Simulation summary

compound & symmetry & system & functional & remark & result \\
\hline
AlN (wurtzite), Mg content 12.5% and Mo content 4.17% of cation sites & - & stress-free, Al$_{40}$Mg$_{6}$Mo$_{2}$N$_{48}$ SQS supercell, one configuration, monodomain & r2SCAN+rVV10 & this method missed its lab check & piezoelectric constant d33 8.7 pm/V; piezoelectric constant d31 -3.2 pm/V; piezoelectric constant d15 -2.5 pm/V; piezoelectric constant d33,f of a clamped film (along c) 6.36 pm/V \\
gas-phase reaction HfF$_{4}$ + HCl → HfClF$_{3}$ + HF & - & - & transition-state theory with Eckart tunneling on r2SCAN-D4//ωB97X-D3(BJ) & the same calculation in ωB97M-V missed its lab check on rates & log10 of the rate constant in cm³ molecule⁻¹ s⁻¹ (100 °C, high-pressure limit) -12.8; log10 of the rate constant in cm³ molecule⁻¹ s⁻¹ (200 °C, high-pressure limit) -12.7; log10 of the rate constant in cm³ molecule⁻¹ s⁻¹ (300 °C, high-pressure limit) -12.6; log10 of the rate constant in cm³ molecule⁻¹ s⁻¹ (400 °C, high-pressure limit) -12.6 \\
the reaction cyclo[CCCHCHCHCH]* → cyclo[CCCCHCHCH]* + H* on Ir(211) & - & - & harmonic transition-state theory on RPBE//rev-vdW-DF2 & - & log10 of the forward rate constant in s⁻¹ (200 °C) 2.3; log10 of the forward rate constant in s⁻¹ (300 °C) 4.2; log10 of the forward rate constant in s⁻¹ (400 °C) 5.6; log10 of the backward rate constant in s⁻¹ (300 °C, per site at unit coverages) 0.9 \\
ZrO$_{2}$:Ti (Pca2₁, Ti on 6.25% of cation sites) & - & (001) film, -2% biaxial strain, Zr$_{30}$Ti$_{2}$O$_{64}$ SQS cell, homogeneous polarization switching via Pbcm with O crossing the cation planes & r2SCAN & the same calculation in r2SCAN+rVV10 missed its lab check; real films switch at far lower fields & intrinsic coercive field from the path's steepest slope (forward) 13.5 MV/cm; intrinsic coercive field from the path's steepest slope (backward) 13.5 MV/cm \\
elementary step Si(CH$_{3}$)$_{3}$* + * → Si(CH$_{3}$)$_{2}$* + CH$_{3}$* on W(110) & - & - & optB88-vdW//rev-vdW-DF2 & not checked against measurements & reaction energy (each species adsorbed separately) -0.41 eV \\
the aqueous equilibrium [Ni(H2O)6]²⁺ + CHO2⁻ ⇌ [Ni(CHO2)(H2O)5]⁺ + H2O & - & ligand, in any protonation state: formate & PBE0-D3(BJ)/SMD//B3LYP-D4 with 12 explicit outer waters & the same calculation in ωB97M-V/SMD missed its lab check; the method's mean absolute error on like measurements is 2.2 log units & log10 of the binding constant at 25 °C 5.6 \\
gas-phase dissociative ionization e⁻ + BCl3(NCMe) → BCl3 + MeCN⁺ + 2 e⁻ & - & NCMe: acetonitrile & PBE0-D3(BJ)//ωB97X-D3(BJ) & not checked against measurements & thermochemical threshold energy at 0 K 12.19 eV \\
4H-SiC & P63mc & Mg on Si's site, on the quasi-cubic site of Si, net spin 1 μB at charge -1 and 0 μB at charge -2 & DD-r2SCAN & - & transition level above valence band (-1/-2) 1.31 eV; transition level below conduction band (-1/-2) 2.19 eV \\
unsupported (010) nanosheet comprising 2 cationic layers of antipolar Pbca-HfO$_{2}$ & - & indexing cell: 10.0 × 5.2 × 5.0 Å, adsorbates: none & r2SCAN+rVV10 & not checked against measurements; the film left that phase as it relaxed, and what it became depends on the search & excess stress per face along the cell's 5.04 Å edge (positive if tensile) -1.54 N/m; excess stress per face perpendicular to the cell's 5.04 Å edge (positive if tensile) -3.59 N/m; magnitude of the shear excess stress per face along the cell's 5.04 Å edge 0.00 N/m \\
amorphous gallium-zinc oxide (1:5 Ga:Zn) & - & O atom (bonded to 4 Zn; to 3 Zn without the defect; 2.48 Å from the defect) at interstitial H (charge +1; as a hydroxyl; nearest metals Zn at 2.4 Å, Zn at 2.6 Å, Zn at 2.6 Å, Zn at 2.6 Å and Zn at 2.7 Å) & r2SCAN & such values missed their lab check; a learned potential made the glass & quadrupole coupling C_Q of ¹⁷O -3.09 MHz; field-gradient asymmetry η 0.12 \\
amorphous InGaZnO4 of low density (5.53 g/cm³) & - & O atom (neighbours In at 2.08 Å (which has 4 O), In at 2.18 Å (5 O), In at 2.28 Å (6 O), In at 2.33 Å (5 O); 2.65 Å from the defect) at an O vacancy (charge +2; the missing O was bonded to 3 In and 1 Ga; nearest metals In at 1.7 Å, Ga at 2.5 Å, In at 2.5 Å, In at 2.6 Å and Zn at 3.0 Å) & r2SCAN with a full core hole & such values missed their lab check; a learned potential made the glass; includes a lasting rearrangement of the glass & shift of the onset of the O K-edge absorption (relative to the same atom without the defect) 0.37 eV; shift of the centroid of the O K-edge absorption (relative to the same atom without the defect) -0.10 eV \\
hydroxylated (111) surface of MgO with a bridging OH coverage of 13.1 nm⁻² & - & C atom (in C6H6N; bonded to H and 2 C; one of 5 alike) of the adsorbed product of the step OH* + aniline → NHPh* + H2O, θ = 1.09 nm⁻² & r2SCAN ΔSCF on r2SCAN+rVV10 geometries & not checked against measurements; the product may have lower forms & core-level C 1s binding-energy shift (relative to C bonded to H and 2 C in gaseous aniline, 1.39 and 1.40 Å from its heavy neighbours) -2.81 eV; initial-state part of the C 1s shift (relative to C bonded to H and 2 C in gaseous aniline, 1.39 and 1.40 Å from its heavy neighbours) -1.67 eV; final-state (screening) part of the C 1s shift (relative to C bonded to H and 2 C in gaseous aniline, 1.39 and 1.40 Å from its heavy neighbours) -1.14 eV \\
gas-phase reaction LaCp3(C2H4) → LaCp3 + C2H4 & - & - & a collision-limit estimate on ωB97M(2)//PBE0-D3(BJ) & not checked against measurements & log10 of an upper bound on the high-pressure rate constant in s⁻¹ (200 °C) 12.7 \\
3C-SiC crystal (F-43m) with 1.8×10²¹ antimony atoms per cubic centimeter incorporated on 3.7% of its silicon sites & - & non-SOC calculation, ordered array of neutral impurities, host at its undoped r2SCAN lattice constants & HSE06 on r2SCAN geometries & not checked against measurements & number of free electrons per dopant 1; computed band gap of the undoped host 2.224 eV \\
a bilayer of WSSe (S-W-Se from the bottom) on WSSe (Se-W-S from the bottom) sliding from AbA BcB to AbA CaC stacking & - & sites lettered from the bottom, anions in capitals & r2SCAN+rVV10 & not checked against measurements & energy of a shear domain wall (Frenkel-Kontorova model) 0.970 eV/nm; energy of a tensile domain wall (Frenkel-Kontorova model) 1.540 eV/nm; width of a tensile domain wall (Frenkel-Kontorova model) 6.87 nm \\
4H-SiC (P63mc) with Ga on 2.78% of the Si sites (1.3×10²¹ cm⁻³) & - & periodic array of neutral dopants, site beside 4 C (hexagonal), at the undoped r2SCAN lattice, site symmetry 3m, no spin-orbit coupling & TASK on r2SCAN geometries & the same calculation in HSE06 missed its lab check; another form is close in energy, and other methods may prefer it & optical effective mass along c (undoped host with as many holes in rigid bands) 0.923 m_e; optical effective mass perpendicular to c (undoped host with as many holes in rigid bands) 1.07 m_e \\
the gas-phase dissociative electron attachment e⁻ + CF3CF2CHF2 → CHF2CFCF3⁻ + F & - & parent molecule: 1,1,1,2,2,3,3-heptafluoropropane & B2GP-PLYP-D3(BJ)//ωB97X-D3(BJ) & not checked against measurements & thermochemical threshold energy at 0 K 2.59 eV \\
amorphous indium-zinc oxide (1:3 In:Zn) & - & O atom (bonded to 2 In and 2 Zn; 3.46 Å from the defect) at an O vacancy (charge +2; the missing O was bonded to 4 Zn; nearest metals Zn at 2.4 Å, Zn at 2.5 Å, Zn at 2.6 Å, Zn at 2.6 Å and Zn at 3.3 Å) & LAK on r2SCAN geometries & such values missed their lab check; a learned potential made the glass; includes a lasting rearrangement of the glass & quadrupole coupling C_Q of ¹⁷O -2.09 MHz \\
amorphous In-Ga-Zn-O (In:Ga:Zn = 3:1:1) & - & O atom (neighbours Ga at 1.95 Å (which has 5 O), Zn at 2.00 Å (4 O), In at 2.10 Å (5 O), In at 2.35 Å (6 O)), non-defective cell, melt-quench realization 2, spectrum broadened by 1 eV, photon energies calibrated using the experimental ZnO peak & LAK with a full core hole on r2SCAN geometries & such values missed their lab check; a learned potential made the glass & onset of the O K-edge absorption (where the cross-section reaches 0.25 Mb) 532.12 eV; centroid of the O K-edge absorption (over 528 to 548 eV) 538.45 eV; peak energy of the O K-edge absorption (1st of 2 peaks) 534.5 eV; peak energy of the O K-edge absorption (2nd of 2 peaks) 539.1 eV \\
Cl atom transfer from adsorbed AlH$_{3}$Cl to the Al-terminated Al$_{3}$Ti(110) surface, leaving AlH$_{3}$* & - & - & optB88-vdW//rev-vdW-DF2 & the same calculation in rev-vdW-DF2 missed its lab check & activation barrier from the adsorbed reactant 0.33 eV \\
gas-phase dissociative ionization e⁻ + SnMe3(NC4H8) → SnMe3⁺ + NC4H8 + 2 e⁻ & - & ligand: pyrrolidino & r2SCAN-D4//ωB97X-D3(BJ) & not checked against measurements & thermochemical threshold energy at 0 K 8.78 eV \\
homoepitaxial Mo adatom at a close-packed step of Mo(110), Zn solute atoms sitting in every other site of the step edge & - & - & transition-state theory on RPBE with r2SCAN+rVV10's prefactor & the same calculation in r2SCAN+rVV10 missed its lab check on barriers; the adatom is metastable, as it's lower once it enters or rearranges the surface; the added element's arrangement is assumed & rate per path of descending the step by a hop (25 °C) 5.4e-22 s⁻¹; rate per path of descending the step by a hop (100 °C) 3.8e-15 s⁻¹; rate per path of descending the step by a hop (250 °C) 2.5e-07 s⁻¹; rate per path of descending the step by a hop (400 °C) 0.0053 s⁻¹ \\
amorphous indium-gallium oxide (3:1 In:Ga) & - & In atom (bonded to 6 O; 3.75 Å from the defect) at an O vacancy holding two H (charge 0; as two H on metals; the missing O was bonded to 2 In and 2 Ga; nearest metals Ga at 2.1 Å, In at 2.1 Å, Ga at 2.2 Å, In at 2.5 Å and Ga at 3.3 Å) & r2SCAN & not checked against measurements; a learned potential made the glass; with the core hole its sign may differ & initial-state In 1s binding-energy shift (relative to its element's mean in the defect-free film) -0.17 eV; initial-state In 1s binding-energy shift (relative to the same atom without the defect) 0.04 eV \\
copper & No. 225 & (111) cleavage with Se replacing Cu atoms at the fracture plane, Γ_Se = 4.52 nm⁻² (1 per 4 primitive 2D cells), cell charge q = 0, cleaved between atomic planes spaced by 2.06 Å & PBEsol on rescaled r2SCAN geometries & not checked against measurements & relaxed work of separation (both faces together) 2.07 J/m² \\
corundum (aluminium oxide) & - & $\mathrm{Pt_{i}}$ defect, q = 0 & r2SCAN & such values missed their lab check & initial-state O 1s binding-energy shift from the perfect crystal (one atom 1.9 Å from the defect's centre) -0.29 eV; initial-state O 1s binding-energy shift from the perfect crystal (one atom 2.0 Å from the defect's centre) 0.35 eV; initial-state O 1s binding-energy shift from the perfect crystal (one atom 2.4 Å from the defect's centre) -0.14 eV; initial-state O 1s binding-energy shift from the perfect crystal (one atom 2.5 Å from the defect's centre) -0.08 eV; initial-state O 1s binding-energy shift from the perfect crystal (one atom 2.6 Å from the defect's centre) -0.83 eV; initial-state O 1s binding-energy shift from the perfect crystal (one atom 2.8 Å from the defect's centre, the lower in value of 2 sorts there) 0.06 eV \\
amorphous In-Ga-Zn-O (In:Ga:Zn = 1:1:2) & - & In atom (bonded to 5 O; 3.34 Å from the defect) at an O vacancy holding one H (charge -1; as H on metal; the missing O was bonded to 1 Ga and 2 Zn; nearest metals Zn at 1.6 Å, Zn at 1.9 Å, Ga at 2.0 Å, Zn at 2.9 Å and Ga at 3.3 Å) & r2SCAN & such values missed their lab check, which had only other elements; a learned potential made the glass; it may ionize in a larger cell; metals trap two of the electrons, and in HSE06 such forms are almost never as stable as charge +1 & quadrupole coupling C_Q of ¹¹⁵In -304 MHz; field-gradient asymmetry η 0.21 \\
non-resonant production of the fragment ion pair Ni⁺ + PF$_{3}$⁻ by electron impact on gaseous Ni(PF$_{3}$) & - & - & r2SCAN-D4//ωB97X-D3(BJ) & not checked against measurements & thermochemical threshold energy at 0 K 10.09 eV \\
bare, unpassivated NiSi(010) (space group No. 62, Pnma setting, b shortest) & - & F atom (in F5Mo; bonded to Mo, and to Si of the surface; one of 2 alike) of reacted MoF6 (split into F4Mo (on Ni and Si) and 2 × F (on Si)), θ = 0.89 nm⁻² & r2SCAN+rVV10 & the thin slab distorts; the surface is metastable, as it has a lower form; other products may be lower & bond length F-Mo 2.21 Å; bond length F-Si (to the surface) 1.73 Å; height above the adsorbate-free surface's top heavy atom 1.8 Å \\
reaction tmm* + O* → CH2C(CH)CH2* + OH* on Ru(10-11) & - & tmm: trimethylenemethane & rev-vdW-DF2 & this method missed its lab check & activation barrier from the separately adsorbed reactants 1.45 eV \\
amorphous In-Ga-Zn-O (In:Ga:Zn = 2:1:3) & - & O atom (bonded to 1 In, 1 Ga and 2 Zn; 2.77 Å from the defect) at an O vacancy holding one H (charge +1; as H on metal; the missing O was bonded to 1 In, 2 Ga and 1 Zn; nearest metals Ga at 1.8 Å, Zn at 2.0 Å, Ga at 2.3 Å, In at 2.6 Å and In at 3.3 Å) & LAK on r2SCAN geometries & such values missed their lab check; a learned potential made the glass & quadrupole coupling C_Q of ¹⁷O 1.84 MHz \\
ordered Hf$_{0.5}$Zr$_{0.5}$O$_{2}$ & No. 4 & $\mathrm{Cu_{Hf}}$ defect, ordered phase of the alloy & r2SCAN & - & distance from the Cu atom to its nearest neighbour, O (charge +3) 1.81 Å; displacement of the Cu atom from the lattice site (charge +3) 0.89 Å; distance from the Cu atom to its nearest neighbour, O (charge +1) 1.92 Å; displacement of the Cu atom from the lattice site (charge +1) 0.43 Å \\
gas-phase dissociative ionization e⁻ + c-C4F8 → c-C4F7 + F⁺ + 2 e⁻ & - & parent molecule: octafluorocyclobutane & B2GP-PLYP-D3(BJ)//ωB97X-D3(BJ) & this method's mean absolute error is over its lab check's limit & thermochemical threshold energy at 0 K 22.14 eV \\